Simulation summary

HSE06 run on Hf2VCN2 [Imm2], on the lattice of Hf2TiCN2 finished: theoretical band-gap energy = 0.00 eV